Task: estimate the HSEsol result for Sn on Ga's site next to Zn on Ga's site in beta-Ga2O3 (C2/m) (in its lowest form at each charge) (remark: its two charges lie on unlike sites or axes; not checked against measurements).
Answer: (+/0) charge transition level above the VBM 0.51 eV, dε(+1/0)/dP, referenced to the VBM 1 meV/GPa and pressure coefficient of E_C − ε(+1/0) 43 meV/GPa